When a sheet of HfZrS2Te2 is calculated with GGA-PBEsol, the wavenumber of the lowest-lying optical phonon at the Brillouin zone centre (negative if imaginary) is 63.00 cm⁻¹.